Relaxed structures from a DFT study of the aqueous cleavage of the Si-N bond of SiF2-NH in the ring SiF2NH(SiH2NH) (a cluster model of silicon nitride) by water (helped by H3PO4); 3 further explicit waters

They can include metastable forms and fragments. Learned potentials proposed many of the starting structures.

The reactants' complex (2 F, 15 H, 2 N, 8 O, 1 P and 2 Si atoms, singlet), relaxed in B3LYP-D4 in a continuum of water:
30
pbc="F F F"
F 2.974 0.515 0.373
Si 1.987 -0.317 1.32
F 1.188 0.84 2.086
N 1.07 -1.571 0.604
Si 1.761 -2.776 1.697
N 2.746 -1.47 2.308
O 1.905 -1.868 -2.133
O 0.251 1.309 -0.844
P -0.596 0.581 -1.832
O -1.555 1.511 -2.655
O -1.459 -0.546 -1.142
O 0.176 -0.148 -2.978
O -2.295 0.025 1.249
O -1.315 2.567 0.978
O -2.822 3.239 -1.198
H 0.112 -1.526 0.259
H 2.51 -3.856 1.02
H 0.786 -3.354 2.647
H 1.703 -1.871 -1.165
H 0.861 -0.843 -2.675
H 1.716 -2.769 -2.437
H -1.794 -0.333 -0.202
H -0.596 2.201 0.403
H -1.982 0.956 1.351
H 3.557 -1.451 2.918
H -2.078 2.19 -2.1
H -0.889 3.152 1.622
H -2.376 3.117 -0.324
H -3.747 2.984 -1.055
H -1.796 -0.487 1.903

The products' complex (2 F, 15 H, 2 N, 8 O, 1 P and 2 Si atoms, singlet), relaxed in B3LYP-D4 in a continuum of water:
30
pbc="F F F"
F -0.568 -2.739 -1.25
Si 0.926 -2.372 -0.8
F 1.662 -3.798 -0.775
N 0.84 -1.669 0.739
Si 2.056 -0.818 1.584
N 1.91 0.955 1.145
O -1.817 -0.931 1.657
O 0.048 2.512 -3.143
P -0.12 1.516 -1.895
O -1.135 0.454 -2.193
O -0.635 2.51 -0.764
O 1.281 1.039 -1.574
O 1.721 -1.502 -1.89
O -3.097 -0.555 -0.673
O -0.802 1.561 1.707
H -0.109 -1.602 1.147
H 1.865 -0.856 3.042
H 3.398 -1.214 1.131
H 2.689 1.537 1.48
H -2.414 -1.26 2.346
H -2.358 -0.872 0.823
H -0.792 2.786 -3.548
H -0.754 2.117 0.152
H -1.241 0.672 1.789
H 1.824 1.079 0.103
H 1.579 -0.501 -1.852
H -3.374 -1.367 -1.123
H -2.373 -0.178 -1.241
H 1.023 1.348 1.53
H -1.235 2.146 2.347

An intermediate (2 F, 15 H, 2 N, 8 O, 1 P and 2 Si atoms, singlet), relaxed in B3LYP-D4 in a continuum of water:
30
pbc="F F F"
F 1.301 1.283 -1.782
Si 1.336 0.027 -0.687
F 2.785 -0.58 -1.287
N 2.446 1.159 0.568
Si 2.452 -0.043 1.88
N 1.597 -1.234 0.862
O 0.343 -1.069 -1.558
O -0.053 0.581 0.221
P -0.806 1.919 0.463
O 0.058 3.045 0.896
O -1.582 2.266 -0.865
O -1.874 1.582 1.567
O -1.919 0.216 -2.427
O -1.602 -2.397 -0.13
O -3.197 -0.592 1.123
H 3.363 1.392 0.173
H 1.627 0.386 3.015
H 3.812 -0.489 2.21
H 2.144 -2.059 0.597
H 0.813 -1.623 -2.198
H -1.1 -0.302 -2.225
H -1.154 -2.972 0.509
H 1.963 2.045 0.775
H 0.701 -1.573 1.229
H -1.846 0.461 -3.362
H -1.761 1.484 -1.491
H -0.876 -1.96 -0.637
H -2.61 -1.246 0.655
H -2.419 0.737 1.387
H -3.942 -0.442 0.521

An intermediate (2 F, 15 H, 2 N, 8 O, 1 P and 2 Si atoms, singlet), relaxed in B3LYP-D4 in a continuum of water:
30
pbc="F F F"
F -1.429 -1.411 0.947
Si 0.107 -0.726 0.595
F 0.476 -0.852 2.252
N 1.852 -0.282 0.17
Si 2.488 -1.876 0.063
N 0.88 -2.602 0.399
O -3.411 -0.073 2.168
O -0.436 0.937 0.852
P -1.306 2.099 0.367
O -1.182 3.225 1.489
O -2.806 1.635 0.316
O -0.933 2.736 -0.928
O 0.077 1.119 -2.66
O -0.326 -0.788 -1.119
O 2.544 1.204 -2.032
H 2.292 0.365 0.826
H 2.942 -2.288 -1.281
H 3.475 -2.268 1.092
H 0.458 -3.161 -0.348
H -4.274 -0.502 2.057
H -2.748 -0.727 1.856
H -3.108 1.006 1.056
H -1.352 2.918 2.397
H 0.807 -3.145 1.264
H -0.326 1.853 -2.083
H 1.093 1.227 -2.564
H -0.112 0.26 -2.063
H -1.198 -1.181 -1.272
H 2.322 0.626 -1.231
H 3.136 0.672 -2.586

An intermediate (2 F, 15 H, 2 N, 8 O, 1 P and 2 Si atoms, singlet), relaxed in B3LYP-D4 in a continuum of water:
30
pbc="F F F"
F -2.046 -1.203 2.609
Si -0.776 -0.608 1.656
F -1.778 0.76 1.322
N 0.212 -2.113 1.699
Si -0.303 -2.884 0.29
N -1.486 -1.539 0.05
O -0.67 0.144 -2.479
O 2.066 1.283 1.921
P 1.577 1.117 0.454
O 2.798 0.608 -0.356
O 1.176 2.509 -0.137
O 0.402 0.174 0.396
O 0.059 0.183 2.972
O -1.31 2.315 -0.803
O 2.053 0.059 -2.726
H 1.061 0.106 -2.692
H 0.616 -2.953 -0.872
H -1.006 -4.183 0.411
H -2.474 -1.792 0.131
H 1.319 0.884 2.533
H -1.371 -1.003 -0.821
H 0.947 -2.331 2.362
H -0.491 0.798 3.479
H 0.196 2.562 -0.413
H 2.562 0.403 -1.348
H -0.952 0.966 -2.02
H -1.899 3.077 -0.912
H -1.636 1.807 -0.023
H 2.323 0.725 -3.376
H -1.171 0.128 -3.308

An intermediate (2 F, 15 H, 2 N, 8 O, 1 P and 2 Si atoms, singlet), relaxed in B3LYP-D4 in a continuum of water:
30
pbc="F F F"
F 1.091 -0.946 -0.709
Si -0.493 -0.456 -0.981
F -2.112 -0.26 -1.416
N -0.066 1.314 -1.19
Si 0.329 1.285 -2.862
N -0.038 -0.481 -2.941
O -0.869 -2.295 -1.082
O -0.892 -0.37 0.712
P -0.34 -0.6 2.138
O -0.495 -1.989 2.65
O 1.18 -0.185 2.178
O -1.133 0.401 3.062
O 1.545 2.032 0.856
O 0.034 -3.816 0.757
O -0.573 2.877 2.418
H -0.762 1.985 -0.862
H 1.752 1.497 -3.195
H -0.552 2.058 -3.762
H 0.734 -1.105 -3.195
H -0.462 -2.923 -0.372
H -1.816 -2.5 -1.146
H -0.103 -3.216 1.539
H 1.071 1.796 -0.008
H -0.836 -0.737 -3.531
H 1.413 0.674 1.696
H 2.422 2.373 0.625
H 0.992 -3.959 0.702
H 0.25 2.747 1.89
H -0.962 1.379 2.854
H -0.31 3.421 3.176

An intermediate (2 F, 15 H, 2 N, 8 O, 1 P and 2 Si atoms, singlet), relaxed in B3LYP-D4 in a continuum of water:
30
pbc="F F F"
F 3.135 0.764 0.236
Si 1.615 0.169 0.465
F 1.239 1.651 1.274
N 2.089 -1.523 -0.077
Si 1.556 -2.281 1.382
N 0.828 -0.742 1.793
O 1.048 -2.64 -2.376
O 0.665 0.643 -0.851
P -0.508 0.324 -1.821
O -0.978 1.688 -2.414
O -1.593 -0.456 -1.14
O 0.064 -0.396 -3.083
O -1.768 -0.366 1.364
O -1.395 2.208 1.66
O -2.177 3.239 -0.765
H 3.008 -1.685 -0.488
H 2.608 -2.734 2.326
H 0.574 -3.378 1.206
H 1.378 -2.301 -1.488
H 0.438 -1.335 -2.881
H 0.353 -3.284 -2.169
H -1.797 -0.425 0.326
H -0.414 2.143 1.613
H -1.793 0.624 1.569
H 0.771 -0.353 2.735
H -1.473 2.308 -1.76
H -1.599 2.685 2.48
H -1.952 2.918 0.143
H -3.141 3.156 -0.837
H -0.782 -0.623 1.577

An intermediate (2 F, 15 H, 2 N, 8 O, 1 P and 2 Si atoms, singlet), relaxed in B3LYP-D4 in a continuum of water:
30
pbc="F F F"
F 1.132 1.258 1.67
Si 1.658 0.054 0.657
F 2.792 0.698 -0.341
N 0.989 -1.57 0.521
Si 2.022 -2.269 1.748
N 2.774 -0.738 1.807
O 1.646 -2.407 -2.135
O 0.385 0.722 -0.518
P -0.393 0.374 -1.771
O -0.948 1.664 -2.423
O -1.536 -0.629 -1.434
O 0.453 -0.274 -2.898
O -2.611 -0.315 0.845
O -1.521 2.084 1.572
O -1.931 3.346 -0.812
H 0.01 -1.781 0.339
H 2.854 -3.408 1.278
H 1.289 -2.734 2.957
H 1.505 -2.268 -1.161
H 0.918 -1.166 -2.663
H 1.168 -3.224 -2.351
H -1.999 -0.507 -0.514
H -0.566 1.882 1.653
H -2.287 0.56 1.178
H 3.634 -0.4 2.224
H -1.376 2.36 -1.775
H -1.773 2.514 2.404
H -1.824 2.949 0.09
H -2.887 3.455 -0.937
H -3.576 -0.232 0.791

An intermediate (2 F, 15 H, 2 N, 8 O, 1 P and 2 Si atoms, singlet), relaxed in B3LYP-D4 in a continuum of water:
30
pbc="F F F"
F -0.531 1.934 3.098
Si 0.133 1.218 1.793
F 1.508 0.749 2.604
N 0.938 2.202 0.604
Si -0.343 3.062 -0.168
N -1.489 2.003 0.696
O -0.437 -0.296 1.48
O -1.022 -0.197 -2.227
P -1.879 -1.401 -1.677
O -3.107 -1.596 -2.474
O -0.972 -2.688 -1.702
O -2.241 -1.085 -0.178
O 1.47 0.148 -1.427
O 0.959 -2.476 1.987
O 1.438 -2.47 -0.704
H 1.916 2.476 0.696
H -0.42 2.912 -1.633
H -0.512 4.472 0.237
H -2.196 2.461 1.28
H 0.126 -1.077 1.76
H -1.496 -0.805 0.453
H 2.107 -3.011 -1.152
H 1.63 -1.531 -0.945
H -1.983 1.314 0.119
H -0.044 -2.627 -1.303
H 2.06 0.476 -2.124
H 1.431 0.855 -0.744
H 1.765 -2.347 2.51
H -0.071 -0.091 -1.915
H 1.265 -2.584 1.055

An intermediate (2 F, 15 H, 2 N, 8 O, 1 P and 2 Si atoms, singlet), relaxed in B3LYP-D4 in a continuum of water:
30
pbc="F F F"
F 1.507 0.268 1.338
Si 0.541 -0.936 0.555
F 1.935 -1.619 -0.127
N -1.037 -0.122 1.501
Si -0.784 -1.248 2.893
N 0.451 -1.995 2.014
O -1.379 3.163 -0.111
O -1.511 -0.486 -2.163
P -0.327 0.527 -2.084
O 0.624 0.341 -3.303
O -0.858 1.963 -2.219
O 0.42 0.304 -0.777
O -0.539 -1.937 -0.423
O 0.83 2.896 1.385
O 2.222 -1.622 -2.862
H -0.944 0.877 1.704
H -0.433 -0.47 4.105
H -2.018 -2.022 3.163
H 1.132 -2.694 2.289
H -1.294 -1.249 -1.477
H -2.109 2.739 0.368
H -1.917 -0.238 0.99
H -0.845 -2.734 0.029
H -1.115 2.468 -1.312
H 1.259 -0.463 -3.202
H -0.574 3.064 0.474
H 1.549 3.434 1.021
H 1.147 1.968 1.328
H 2.169 -1.708 -1.885
H 1.896 -2.467 -3.212

An intermediate (2 F, 15 H, 2 N, 8 O, 1 P and 2 Si atoms, singlet), relaxed in B3LYP-D4 in a continuum of water:
30
pbc="F F F"
F 1.298 0.12 1.366
Si 0.231 -1.023 0.703
F 1.416 -1.723 -0.27
N -1.219 -0.386 1.878
Si -0.844 -1.683 3.088
N 0.347 -2.227 2.017
O -0.855 3.602 -0.773
O -1.382 -0.933 -2.442
P -0.747 0.327 -1.943
O 0.444 0.842 -2.832
O -1.773 1.508 -1.95
O -0.212 0.173 -0.501
O -1.113 -2.143 -0.159
O 1.41 2.748 0.467
O 2.669 -0.39 -2.303
H -1.083 0.58 2.19
H -0.423 -1.075 4.371
H -2.034 -2.534 3.315
H 1.039 -2.964 2.097
H -1.311 -1.897 -1.116
H -1.45 3.931 -0.081
H -2.149 -0.426 1.449
H -0.942 -3.096 -0.097
H -1.44 2.364 -1.49
H 1.327 0.359 -2.687
H -0.035 3.302 -0.298
H 2.16 2.803 -0.145
H 1.356 1.802 0.715
H 2.357 -0.96 -1.569
H 2.96 -1.002 -2.998

An intermediate (2 F, 15 H, 2 N, 8 O, 1 P and 2 Si atoms, singlet), relaxed in B3LYP-D4 in a continuum of water:
30
pbc="F F F"
F 3.259 0.737 0.081
Si 1.699 0.396 0.387
F 1.442 1.91 1.079
N 2.1 -1.536 -0.206
Si 1.35 -2.133 1.307
N 1.125 -0.49 1.742
O 1.221 -2.885 -2.733
O 0.765 0.74 -0.946
P -0.387 0.225 -1.883
O -1.226 1.488 -2.248
O -1.241 -0.77 -1.03
O 0.114 -0.433 -3.115
O -2.282 -0.062 1.197
O -1.143 2.335 1.868
O -2.261 3.038 -0.508
H 3.112 -1.687 -0.269
H 2.295 -2.905 2.14
H 0.134 -2.921 1.025
H 1.712 -1.914 -1.088
H 0.758 -2.045 -2.964
H 0.512 -3.516 -2.541
H -1.644 -0.452 -0.139
H -0.175 2.303 1.726
H -1.872 0.773 1.532
H 0.728 -0.074 2.579
H -1.629 2.075 -1.504
H -1.284 2.814 2.699
H -1.901 2.852 0.395
H -3.215 2.873 -0.444
H -2.065 -0.737 1.859

An intermediate (2 F, 15 H, 2 N, 8 O, 1 P and 2 Si atoms, singlet), relaxed in B3LYP-D4 in a continuum of water:
30
pbc="F F F"
F -2.893 1.99 -1.292
Si -1.324 2.086 -0.805
F -1.15 3.643 -1.194
N 0.54 2.278 0.16
Si -0.234 2.32 1.756
N -1.783 1.836 0.969
O 1.742 0.272 -2.006
O -1.272 -1.723 -0.947
P -1.197 -1.582 0.653
O -1.015 -2.972 1.181
O -2.356 -0.762 1.165
O 0.081 -0.655 0.917
O -0.785 0.886 -1.749
O 1.138 -4.16 -0.003
O 2.263 -1.713 -0.186
H 1.057 3.12 -0.118
H 0.253 1.371 2.757
H -0.358 3.711 2.213
H -2.628 2.36 1.236
H -1.239 -0.848 -1.397
H 1.969 0.036 -2.918
H 1.162 1.48 -0.003
H 0.941 -1.012 0.554
H -2.051 0.794 1.11
H 0.197 0.674 -1.841
H 1.973 -0.514 -1.456
H 1.566 -4.765 0.621
H 0.334 -3.821 0.469
H 1.972 -2.665 -0.155
H 3.096 -1.665 0.308

A reactant or product on its own (2 F, 6 H, 2 N, 1 O and 2 Si atoms, singlet), relaxed in B3LYP-D4 in a continuum of water:
13
pbc="F F F"
N 1.245 0.213 1.115
Si 1.105 -0.623 -0.515
N -0.581 -0.684 -0.785
Si -1.701 0.538 -0.31
O -1.035 1.562 0.666
F -3.01 -0.232 0.265
F -2.339 1.207 -1.647
H 2.12 0.734 1.254
H 0.418 0.9 1.135
H 1.708 -1.963 -0.416
H 1.875 0.273 -1.4
H -0.938 -1.504 -1.28
H 1.135 -0.42 1.918
